Simulation summary

## Cl at the metal/ceramic-type coincidence boundary joining Rh(111) to the Si-terminated (111) face of 3C-SiC, substituting on the most open Rh site, one solute atom per 0.75 nm², matched at 4:3 surface cells, rotated by 30°, SiC strained by 0.7% and 0.7%
r2SCAN results
remark: not checked against measurements; an idealized interface, with no sites tried inside the SiC
segregation energy relative to a substitutional site in bulk Rh (negative = favorable segregation): -1.13 eV

## S at the coincidence interface of Rh(111) with TiN(001), substituting on the most compressed Rh site, one solute atom per 1.00 nm², matched at 16:11 surface cells, rotated by 4.3°, TiN strained by 2.4% and -0.8%
r2SCAN results
remark: not checked against measurements; an idealized interface, with no sites tried inside the TiN
segregation energy relative to a substitutional site in bulk Rh (negative = favorable segregation): -0.28 eV

## Mo at the Σ5 (310)[001] symmetric tilt grain boundary in fcc Rh, one solute atom per 0.91 nm²
RPBE results
remark: the same calculation in r2SCAN missed its lab check
solute segregation energy to the lowest-energy site from a substitutional site in bulk Rh (negative if bound): -0.19 eV

## F at the Rh/TaN coincidence phase boundary, (111) plane of Rh against the N-terminated (0001) plane of WC-type TaN, substituting for Rh 1.0 Å from the interface plane, one solute atom per 1.00 nm², matched at 16:13 surface cells, rotated by 13.9°, TaN strained by 1.5% and 1.5%
r2SCAN results
remark: not checked against measurements; an idealized interface, with no sites tried inside the TaN
segregation energy relative to a substitutional site in bulk Rh (negative = favorable segregation): -1.43 eV

## Ta at the Rh(111)/α-Al2O3(0001) coincidence interface with Al-terminated α-Al2O3, substituting on the most compressed Rh site, one solute atom per 0.75 nm², matched at 3:1 surface cells, rotated by 30°, Al2O3 strained by -2.2% and -2.2%
r2SCAN results
remark: not checked against measurements; an idealized interface, with no sites tried inside the Al2O3; the cell's two interfaces act on each other across the thin layer; the host has moments that may be an artifact
segregation energy relative to a substitutional site in bulk Rh (negative = favorable segregation): 0.22 eV

## F segregant at the O-terminated Rh(111)/SiO2(0001) coincidence interface (SiO2 as α-quartz), one solute atom per 0.81 nm², matched at 13:4 surface cells, rotated by 13.9°, SiO2 strained by -1.5% and -1.5%
RPBE results
remark: not checked against measurements; an idealized interface, with no sites tried inside the SiO2; a lower, rearranged form isn't counted
solute segregation energy to the lowest-energy site from a substitutional site in bulk Rh (negative if bound): -2.89 eV

## chlorine segregated at the Rh(111)∥Ti(0001) coincidence interface, one solute atom per 1.00 nm², matched at 16:13 surface cells, rotated by 13.9°, Ti strained by 1.6% and 1.6%
PBEsol results
remark: not checked against measurements; an idealized interface, with no sites tried inside the Ti; a lower, rearranged form isn't counted
solute segregation energy to the lowest-energy site from a substitutional site in bulk Rh (negative if bound): -0.93 eV

## solute Si at the coherent Rh(111)/Ru(0001) heterointerface, one solute atom per 0.75 nm², matched at 1:1 surface cells, rotated by 0°, Ru strained by -0.6% and -0.6%
PBEsol results
remark: not checked against measurements; an idealized interface, with no sites tried inside the Ru
solute segregation energy to the lowest-energy site from a substitutional site in bulk Rh (negative if bound): 0.03 eV

## Ti at the coincidence interface of Rh(111) with β-Si3N4(0001), substituting on the most open Rh site, one solute atom per 1.56 nm², matched at 25:3 surface cells, rotated by 30°, Si3N4 strained by 2% and 2%
r2SCAN results
remark: not checked against measurements; an idealized interface, with no sites tried inside the Si3N4; the solute relaxes over 1 Å off that site
segregation energy relative to a substitutional site in bulk Rh (negative = favorable segregation): -0.08 eV